Crystal & Space group & Theory & Result \\
\hline
tetragonal FeRh₂Si & P4/mmm & r²SCAN & Bader volume averaged over Rh sites 16.0 Å3; Bader volume averaged over Fe sites 11.3 Å3; Bader volume averaged over Si sites 8.6 Å3 \\
MnPO4 & P-1 & r2SCAN+U & Bader volume averaged over Mn sites 9.4 Å3; Bader volume averaged over P sites 2.8 Å3; Bader volume averaged over O sites 15.3 Å3 \\
Dy2VO5 & P21/c & r2SCAN+U & Bader volume averaged over Dy sites 13.3 Å3; Bader volume averaged over V sites 8.8 Å3; Bader volume averaged over O sites 14.4 Å3 \\
orthorhombic In₄Ni₂MgY & Amm2 & r²SCAN & Bader volume averaged over Y sites 16.5 Å3; Bader volume averaged over Mg sites 7.6 Å3; Bader volume averaged over Ni sites 18.9 Å3; Bader volume averaged over In sites 24.3 Å3 \\
monoclinic BeTlKBr₄ & P2₁/m & r2SCAN+rVV10 & Bader volume averaged over K sites 21.0 Å3; Bader volume averaged over Tl sites 32.5 Å3; Bader volume averaged over Be sites 2.1 Å3; Bader volume averaged over Br sites 37.9 Å3 \\
rhombohedral strontium hafnium sulfide & R3̄ & r2SCAN+rVV10 & Bader volume averaged over Sr sites 19.4 Å3; Bader volume averaged over Hf sites 12.5 Å3; Bader volume averaged over S sites 31.1 Å3 \\
LaCo4B & P6/mmm & r²SCAN & Bader volume averaged over La sites 18.8 Å3; Bader volume averaged over Co sites 12.7 Å3; Bader volume averaged over B sites 8.5 Å3 \\
tetragonal GaTi₂HfC & P4/mmm & r²SCAN & Bader volume averaged over Hf sites 14.9 Å3; Bader volume averaged over Ti sites 11.4 Å3; Bader volume averaged over Ga sites 25.3 Å3; Bader volume averaged over C sites 13.8 Å3 \\
triclinic C₂₄H₂₄MnN₂O₈ & P1̄ & r2SCAN+rVV10 & Bader volume averaged over N sites 13.4 Å3; Bader volume averaged over H sites 4.3 Å3; Bader volume averaged over Mn sites 10.2 Å3; Bader volume averaged over C sites 9.6 Å3; Bader volume averaged over O sites 17.5 Å3 \\
Ta7Mo & R-3m & r²SCAN & Bader volume averaged over Ta sites 17.6 Å3; Bader volume averaged over Mo sites 18.7 Å3 \\
orthorhombic PtNi₅ & Cmmm & r²SCAN & Bader volume averaged over Ni sites 10.4 Å3; Bader volume averaged over Pt sites 16.5 Å3 \\
orthorhombic FeCsS₂ & Immm & r2SCAN+rVV10 & Bader volume averaged over Cs sites 37.1 Å3; Bader volume averaged over Fe sites 11.4 Å3; Bader volume averaged over S sites 32.4 Å3 \\
Ba2SnOF6 & Cc & r²SCAN & Bader volume averaged over Ba sites 23.4 Å3; Bader volume averaged over Sn sites 9.5 Å3; Bader volume averaged over O sites 14.1 Å3; Bader volume averaged over F sites 14.9 Å3 \\
monoclinic Zn₁₁PtSc & C2/m & r²SCAN & Bader volume averaged over Sc sites 12.6 Å3; Bader volume averaged over Pt sites 21.1 Å3; Bader volume averaged over Zn sites 14.5 Å3 \\
Pd4Au3Pb & I4/mmm & r²SCAN & Bader volume averaged over Pd sites 15.8 Å3; Bader volume averaged over Au sites 18.1 Å3; Bader volume averaged over Pb sites 17.6 Å3 \\
hexagonal Ba₅As₃ & P6₃/mcm & r2SCAN+rVV10 & Bader volume averaged over Ba sites 31.3 Å3; Bader volume averaged over As sites 43.6 Å3 \\
trigonal GaInSiF₆ & P3m1 & r²SCAN & Bader volume averaged over In sites 27.6 Å3; Bader volume averaged over Ga sites 22.6 Å3; Bader volume averaged over Si sites 2.3 Å3; Bader volume averaged over F sites 14.3 Å3 \\
Ba3Pt2Zn4 & C2/m & r²SCAN & Bader volume averaged over Ba sites 27.9 Å3; Bader volume averaged over Pt sites 32.6 Å3; Bader volume averaged over Zn sites 23.0 Å3 \\
triclinic LiPdI₄O₁₂ & P1̄ & r2SCAN+rVV10 & Bader volume averaged over Li sites 2.9 Å3; Bader volume averaged over Pd sites 12.5 Å3; Bader volume averaged over I sites 15.8 Å3; Bader volume averaged over O sites 14.4 Å3 \\
orthorhombic MnMg₃O₄ & Pmmm & r2SCAN+U & Bader volume averaged over Mg sites 4.6 Å3; Bader volume averaged over Mn sites 9.1 Å3; Bader volume averaged over O sites 13.8 Å3 \\
orthorhombic PdLa₃Ge₂ & Pnma & r²SCAN & Bader volume averaged over La sites 25.7 Å3; Bader volume averaged over Pd sites 23.6 Å3; Bader volume averaged over Ge sites 32.0 Å3 \\
orthorhombic disilver chromate & Pnma & r²SCAN & Bader volume averaged over Ag sites 17.7 Å3; Bader volume averaged over Cr sites 7.1 Å3; Bader volume averaged over O sites 13.3 Å3 \\
tetragonal ordered TaW₀.₈Mo₀.₂ & P4/mmm & r²SCAN & Bader volume averaged over Ta sites 14.9 Å3; Bader volume averaged over W sites 19.0 Å3; Bader volume averaged over Mo sites 17.7 Å3 \\
tetragonal In₃ZnPd₄ & P4/mmm & r²SCAN & Bader volume averaged over Pd sites 18.1 Å3; Bader volume averaged over Zn sites 12.0 Å3; Bader volume averaged over In sites 16.0 Å3 \\
triclinic CuC₄NH₃I & P1̄ & r2SCAN+rVV10 & Bader volume averaged over Cu sites 14.3 Å3; Bader volume averaged over C sites 9.9 Å3; Bader volume averaged over N sites 13.0 Å3; Bader volume averaged over H sites 6.0 Å3; Bader volume averaged over I sites 41.6 Å3 \\
monoclinic C₄H₄MnN₈O₂ & P2₁/c & r2SCAN+rVV10 & Bader volume averaged over Mn sites 9.4 Å3; Bader volume averaged over C sites 9.8 Å3; Bader volume averaged over O sites 13.4 Å3; Bader volume averaged over N sites 12.9 Å3; Bader volume averaged over H sites 4.8 Å3 \\
UIBrF & R3m & r2SCAN+rVV10 & Bader volume averaged over U sites 20.6 Å3; Bader volume averaged over I sites 44.4 Å3; Bader volume averaged over Br sites 36.6 Å3; Bader volume averaged over F sites 11.7 Å3 \\
hexagonal BaAs₂O₆ & P6₃/mcm & r²SCAN & Bader volume averaged over Ba sites 25.6 Å3; Bader volume averaged over As sites 6.0 Å3; Bader volume averaged over O sites 14.0 Å3 \\
monoclinic TiNaCsTe₃ & C2/c & r2SCAN+rVV10 & Bader volume averaged over Cs sites 40.8 Å3; Bader volume averaged over Na sites 10.5 Å3; Bader volume averaged over Ti sites 12.1 Å3; Bader volume averaged over Te sites 52.1 Å3 \\
tetragonal ZnHfGe & I4/mmm & r²SCAN & Bader volume averaged over Hf sites 14.8 Å3; Bader volume averaged over Zn sites 14.1 Å3; Bader volume averaged over Ge sites 21.8 Å3 \\
tetragonal PaCeAsN₂ & I4mm & r²SCAN & Bader volume averaged over Ce sites 17.8 Å3; Bader volume averaged over Pa sites 18.3 Å3; Bader volume averaged over As sites 30.5 Å3; Bader volume averaged over N sites 12.0 Å3 \\
hexagonal Co₇Th₂ & - & r²SCAN & Bader volume averaged over Th sites 20.4 Å3; Bader volume averaged over Co sites 13.1 Å3 \\